Calculated properties

BEEF-vdW gives Cu₂HfPt in P4/mmm an electronic density of states near the Fermi level (within about 0.2 eV) of 0.958 states/eV per atom and a Fermi velocity averaged over the Fermi surface of 3.068 10⁵ m/s.

SCAN predicts that Al₃Ti in Pmmm has an average volume per atom of 16.1 Å^3/atom.

DFT-r2SCAN gives C₄GeSn in P3m1 a heat of formation of 1.05 eV atom⁻¹.

DFT-PBEsol gives alpha-Cu₄Ti an electronic density of states near the Fermi level (within about 0.2 eV) of 0.511 states/eV per atom, a VRH shear modulus G of 57.49 GPa, a Hill-averaged Young's modulus of 154.4 GPa, a second-order elastic constant C11 of 215.5 GPa, a second-order elastic constant C12 of 120.5 GPa and a second-order elastic constant C13 of 151.6 GPa.